Calculated properties

process GaCl2(NiPr2)(g) + e⁻ → GaCl2(g) + NiPr2⁺(g, rearranged) + 2e⁻ by B2GP-PLYP-D3(BJ)//ωB97X-D3(BJ) (remark: not checked against measurements) → 0 K thermochemical threshold energy 7.85 eV
fluorinated anatase TiO2(101), with 10.3 F per nm², reaction Ti* + 4 F* + 2 Ga(NMe2)3(g) → Ti vacancy + TiF2(NMe2)2(g) + 2 GaF(NMe2)2(g) at a top Ti atom (originally bonded to 4 O and 2 F), 1.16 nm² cell by r2SCAN+rVV10 (remark: this method missed its lab check on which materials etch) → net reaction energy per atom removed 3.91 eV
P segregant at the N-terminated Ir(111)/WC-type TaN(0001) coincidence interface, area per solute 1.02 nm², supercell with 16:13 surface cells, rotation angle 13.9°, in-plane strains in TaN of 2.7% and 2.7% by RPBE (remark: the same calculation in r2SCAN missed its lab check; an idealized interface, with no sites tried inside the TaN; the fracture surfaces are metastable) → solute-induced change in the work of separation per solute atom in the Rice-Wang model, solute on the TaN side after fracture (negative = embrittling) 0.44 eV
diamond-cubic Ge in Fd-3m, interstitial H, at the measured lattice, charge 0, spin 1/2, about D3d symmetry, nucleus: Ge with 4 Ge at 2.43 to 2.45 Å, 3.71 Å from the atom with the most spin, mean of 6 alike by PBEsol on HSE06 geometries (remark: this charge is never the stable one; probably depends on the cell's size) → site spin magnetisation (Voronoi-cell integration) 0.008 electrons
W on Ga's site with added F near the interface of amorphous Al2O3 on amorphous InGaZnO4, 6.7 Å into the amorphous InGaZnO4 from interface 1 by HSE06 (remark: one site in one model; includes a wider rearrangement of the stack; not checked against measurements) → E_bind (> 0 if bound) relative to interstitial F 6.3 Å into amorphous InGaZnO4, EF at VBM (a-InGaZnO4) 0.42 eV, binding energy relative to interstitial F 6.3 Å into amorphous InGaZnO4, bound positive, midgap Fermi level of amorphous InGaZnO4 0.42 eV
gaseous CrCp(OH)⁺, quartet, cation of: (cyclopentadienyl)(hydroxo)chromium by ωB97X-D3(BJ) → zero point energy (ZPE) 2.691 eV
single C atom on a freestanding 1H-WSe2 monolayer with one Se vacancy in the top surface, from-above landing site by HSE06-D3(BJ) on r2SCAN+rVV10 geometries → computed Γ-point energy gap Eg in a supercell with 80 sheet atoms 1.24 eV
sinoite (disilicon dinitride oxide), F_{O}–B_{Si} pair, charge -1, spin 1/2, about C1 symmetry, nucleus: O with 2 Si at 1.61 to 1.63 Å, 4.08 Å from the atom with the most spin by r2SCAN on HSE06 geometries (remark: this charge is never the stable one; in a test radical the isotropic part was over 25% off the all-electron value) → Fermi contact hyperfine coupling a_iso of ¹⁷O -13.6 MHz, anisotropic ¹⁷O hyperfine coupling constant b (A∥ = a + 2b) -0.71 MHz
beta-gallia, V_{O}–Ca_{Ga} pair, Ga site with 4 O neighbours at a mean 1.84 Å and O site with 3 Ga neighbours at a mean 1.91 Å, magnetic moment 1 μ_B at q = +2 and 0 μ_B at q = +1, metastable configuration at q = +1 by HSE06 (remark: the host also self-traps holes; from an extrapolated curve; such barriers missed their lab check, and real ones can be far lower) → Marcus barrier for hole capture in charge state +1 0.11 eV
reaction Cu(hfac)(cod)* → Cu(hfac)* + cod* on Al-terminated θ-CuAl2(001) precovered with 1.6 hfac per nm², 1.83 nm² cell, cod: 1,5-cyclooctadiene, hfac: hexafluoroacetylacetonate by harmonic transition-state theory on rev-vdW-DF2 (remark: this method missed its lab check on clean surfaces' barriers; the surface itself rearranges; the layer rearranges into a higher form than its reference, and a lower one may exist; an adsorbed state may be short-lived; it may split as it lands; the barrier may be far too high, as the path may not begin at the reactant's lowest pose; may be too fast, as any rise to the separated fragments isn't counted; further bonds break past the saddle) → log10(kf/s⁻¹) at 200 °C -0.5, log10(kf/s⁻¹) at 300 °C 2.0, log10(kf/s⁻¹) at 400 °C 3.7
monoclinic hafnium dioxide in P21/c, V_{O}–V_{Hf} pair, O site in a shell of 3 Hf, mean radius 2.08 Å, charge states +1 and 0 with net moments of 1 μB and 0 μB respectively by HSE06 → transition level ε(+1/0) measured from the VBM 1.44 eV, transition level ε(+1/0) measured down from the CBM 4.28 eV
the gas-phase dissociation TeMe(OSiMe3)⁺ → TeMe + OSiMe3⁺ (rearranged) by ωB97M-V//ωB97X-D3(BJ) (remark: not checked against measurements) → 0 K dissociation energy 1.16 eV